Calculated properties

Formula  Symmetry  Theory  Smallest direct energy gap from single-shot GW with r²SCAN orbitals and eigenvalues [eV]  Minimum direct gap minus fundamental gap from G0W0 on top of r2SCAN [eV]
F3 N1 Sc2  Pn3̄m, No. 224  G0W0 from r2SCAN  3.41  0.00